## rock-salt magnesium selenide, Mn_Mg, substitution level 1/27
MS1 results
remark: doubtful: it includes the strain energy of another functional's geometry
substitutional energy: 1.36 eV